Computed values

Calculations on a surface Ta atom (bonded to 5 N, and to Cl of the adsorbate; 0.7 Å below the adsorbate-free surface's top heavy atom) beside intact adsorbed SiMe3Cl on clean, distorted cubic TaN(100) surface (surface coverage 0.65 nm⁻²) with r2SCAN+rVV10 (remark: the thin slab distorts; the surface is metastable, as it has a lower form; at best metastable, as a reacted form is lower) yield a shortest Ta–N bond of 2.18 angstrom, a maximum Ta–N bond length of 2.28 angstrom and a tantalum–chlorine bond distance to the adsorbate of 2.73 angstrom.